Simulation summary

Calculations on an ordered monolayer of the carboxylic acid C12H24O2 (R-COOH → RCOO* + ½ H2, R = undecyl) on bare Ta(110) (4.35 molecules per nm², 1 per cell) with rev-vdW-DF2 (remark: this kind of calculation missed its lab check; such changes were mostly too negative; a carboxylate has bent over, and binds through its carbon too) yield a work function shift ΔΦ on coating of -1.53 eV.
Calculations on an ordered monolayer of the aminosilane C14H16F17NSi (O-H* + R-SiMe2(NMe2) → O-SiMe2R* + HNMe2, R = 1H,1H,2H,2H-perfluorodecyl) on hydroxylated rutile SnO2(110), with 4.7 terminal OH and 4.7 bridging OH per nm² (coverage 2.33 molecules nm⁻², 1 per surface cell) with BEEF-vdW on rev-vdW-DF2 geometries (remark: this kind of calculation missed its lab check; sensitive to the slab's thickness; such changes were mostly too negative) yield a work function change upon coating (vacuum level shift, no band bending) of 0.50 eV.